| crystal | symmetry | theory | avg. interlayer spacing [Å] |
|---|---|---|---|
| Sb2SSeI2 | Pm | rVV10 | 6.446 |
| CrMnSe4 | P2/m | r2SCAN+rVV10 | 5.641 |
| TaMoReSe6 | No. 8 | HSE06+D3 | 6.597 |
| CoSbS3 | No. 12 | r2SCAN+rVV10 | 6.135 |